DFT results

Pt2Bi3P (#4); PBEsol; DOS within ~0.4 eV of EF: 0.351 states/eV per atom
Sb2S3, sheet; PBE; calculated Eg (direct): 1.052 eV